Simulation summary

r²SCAN+rVV10 predicts that Ag2CdSnSe2S2 (C2, monoclinic) has a mean Bader basin volume (Ag) of 22.8 Å³, a mean Bader basin volume (Cd) of 21.3 Å³, a mean Bader basin volume (Sn) of 20.2 Å³, a mean Bader basin volume (Se) of 32.0 Å³ and a mean Bader basin volume (S) of 27.4 Å³. r²SCAN+U+rVV10 predicts that TlSrFe2Cl8 (C2/m, monoclinic) has a states at Fermi level with spin-orbit coupling of 0.70 per eV per atom. r²SCAN gives Ca4ScPd5 (P4/mmm, tetragonal) an interband ε2 (0.5 eV) of 51, an interband ε2 (0.75 eV) of 56, an interband ε2 (1 eV) of 46, an interband ε2 (1.25 eV) of 29, an interband ε2 (1.5 eV) of 14 and an interband ε2 (2 eV) of 7.5. r²SCAN predicts that Ca2Pt2Sn (C2/c, monoclinic) has a volume of 22.6 Å³ per atom. r²SCAN+rVV10 shifted to the HSE06 gap predicts that LiBaTaS4 (P2_1/m, monoclinic) has a refractive index at long wavelengths of 2.30, an electronic permittivity of 5.31, a refractive index at 589 nm of 2.45, a birefringence at long wavelengths of 0.096, a birefringence at 589 nm of 0.125 and a Abbe number of 12. r²SCAN+U+rVV10 gives CsTlFe2Cl8 (C2/m) an energy of formation of -1.30 eV per atom. r²SCAN+rVV10 gives BiCdBr (Cm, monoclinic) a nearest neighbours (Cd–Br) of 2.71 Å and a nearest neighbours (Bi–Cd) of 2.80 Å. r²SCAN gives Ag3ScF7 (Cm) a log moment slope with log volume of 0.01 and a hydrostatic bulk modulus of 59.8 GPa. r²SCAN predicts that Pd2Pt6In (C2/m) has a plasma frequency of 5.76 eV, a rms Fermi velocity of 4.06 ×10⁵ m/s, a resistivity times mean free path of 6.94 ×10⁻¹⁶ Ω m², a lowest plasma frequency of 5.06 eV, a highest plasma frequency of 6.38 eV and a resistivity times mean free path along best axis of 5.63 ×10⁻¹⁶ Ω m². r²SCAN predicts that Sc2Co3Ga (P6_3/mmc, hexagonal) has a log moment slope with log volume of 1.38 and a hydrostatic bulk modulus of 123 GPa. r²SCAN+U+rVV10 gives PbMnI4 (C2/m, monoclinic) a calculated least direct gap of 2.91 eV and a calculated band gap with spin-orbit coupling of 2.20 eV. r²SCAN predicts that WRh2Ir (Ama2) has a states at the Fermi level of 0.68 per eV per atom. HSE06 gives Tl2Bi2NpS6 (C2/m) a calculated least direct gap of 2.29 eV. r²SCAN+rVV10 predicts that Ac3AsS5Cl2 (Cc) has an electrons per atom (filled shells, S 3p) of 4.6, a band centre from the valence band top (filled shells, S 3p) of -1.64 eV, an electrons per atom (filled shells, Cl 3p) of 5.4 and a band centre from the valence band top (filled shells, Cl 3p) of -2.72 eV. r²SCAN predicts that Ca2RhIr3P4 (P-4m2, tetragonal) has an absorption of a small sphere in water (400 to 700 nm) of 21 μm²/μm³ and an absorption of a small sphere in water (700 to 1350 nm) of 6.4 μm²/μm³. r²SCAN predicts that LaYMg2Ag4 (R-3m, rhombohedral) has a permittivity at 633 nm (ε1) of -6.2 and a permittivity at 633 nm (ε2) of 12. r²SCAN gives IrAu3Zn6 (P2_1/m, monoclinic) a resistivity times mean free path along worst axis of 21.1 ×10⁻¹⁶ Ω m². r²SCAN gives LaPdSn (P-62m) a plasma frequency of 2.11 eV, a rms Fermi velocity of 4.11 ×10⁵ m/s, a resistivity times mean free path of 46.0 ×10⁻¹⁶ Ω m², a lowest plasma frequency of 1.71 eV, a highest plasma frequency of 2.75 eV and a resistivity times mean free path along best axis of 25.8 ×10⁻¹⁶ Ω m². r²SCAN + SOC predicts that ZnMoPoO6 (P2_12_12, orthorhombic) has a valence spin splitting of 22 meV, a conduction spin splitting of 29 meV and a conduction spin splitting coefficient α of 0.33 eV Å. r²SCAN predicts that K3Al2H9 (P63/mmc) has a nearest neighbours (Al–H) of 1.67 Å and a nearest neighbours (K–H) of 2.77 Å. r²SCAN predicts that Y8AsP4S3 (R-3m, rhombohedral) has a permittivity at 633 nm (ε1) of 5.6 and a permittivity at 633 nm (ε2) of 1.8. r²SCAN gives Co2Zn (C2/m, monoclinic) a field gradient Vzz (Zn) of -2.32 ×10²¹ V/m², a field gradient's asymmetry (Zn) of 0.82, a quadrupole coupling size (Zn) of 6.85 MHz and a highest NQR line (Zn) of 1.87 MHz. r²SCAN gives Pd4Ag3Zn (I4/mmm) a states at the Fermi level of 0.23 per eV per atom. r²SCAN predicts that TbNi4P2 (P4_2/mnm, tetragonal) has a plasma frequency of 2.71 eV, a rms Fermi velocity of 2.22 ×10⁵ m/s, a resistivity times mean free path of 16.6 ×10⁻¹⁶ Ω m², a lowest plasma frequency of 2.48 eV, a highest plasma frequency of 3.11 eV and a resistivity times mean free path along best axis of 13.0 ×10⁻¹⁶ Ω m².